DFT results

Within TASK, an N-Si2Ga dangling bond near the polar GaN/Si3N4 interfaces (depth 1.4 Å in a-Si3N4 from interface 1 with the Ga face (0001) of GaN) (remark: one site in one model; shallow levels aren't counted; the carrier is trapped on other atoms nearby) is found to have a stable charge with the Fermi level at the VBM of GaN of 0.00 e and a stable charge with the Fermi level at the CBM of GaN of -1 e.
Within HSE06 on r2SCAN geometries, an O vacancy with one H 3.4 Å away (charge 0; as H on metal; the missing O was bonded to 1 In, 2 Ga and 1 Zn; the metals nearest to the vacant site are In at 1.8 Å, Zn at 2.0 Å, Ga at 2.5 Å, Ga at 3.2 Å and Ga at 3.3 Å) in amorphous In-Ga-Zn-O (In:Ga:Zn = 1:2:1) (remark: not checked against measurements; a learned potential made the glass; this form is never the stable one in HSE06) is found to have a standard deviation of the whole ESR pattern from In, Ga and H hyperfine splittings of 549.1 mT, a standard deviation of the whole ESR pattern from In, Ga and H hyperfine splittings (without the nucleus that adds most) of 4.8 mT and a participation ratio of the spin (as a share of a cell of about 170 atoms) of 0.026.
Within r2SCAN+rVV10, the band of the umbrella of GeH3 bonded to Si (one mode per cell) at the reacting site after the step GeH4(g) → GeH3* + H* (at the two atoms of one dimer (bare Si and bare Sn)) on clean Si(001)-2×1 (2.4 nm² cell) (remark: not checked against measurements; the product may have lower forms) is found to have an infrared intensity (per cell, field normal to the surface) of 72 km/mol.
Within LAK with a full core hole on r2SCAN geometries, an O atom (neighbours Ga at 1.86 Å (which has 4 O), Zn at 1.92 Å (4 O), In at 2.15 Å (5 O); 2.91 Å from the defect) at an O vacancy (charge 0; the missing O was bonded to 3 In; nearest metals In at 1.7 Å, In at 2.0 Å, In at 2.3 Å, Ga at 3.0 Å and Ga at 3.5 Å) in amorphous In-Ga-Zn-O (In:Ga:Zn = 3:2:1) (broadening width 1 eV, energies corrected to reproduce the experimental peak in ZnO) (remark: such values missed their lab check; a learned potential made the glass) is found to have an onset of the O K-edge absorption (where the cross-section reaches 0.25 Mb) of 531.51 eV, a centroid of the O K-edge absorption (over 528 to 548 eV) of 538.62 eV, a peak energy of the O K-edge absorption (1st of 3 peaks) of 535.7 eV, a peak energy of the O K-edge absorption (2nd of 3 peaks) of 542.1 eV and a peak energy of the O K-edge absorption (3rd of 3 peaks) of 544.5 eV.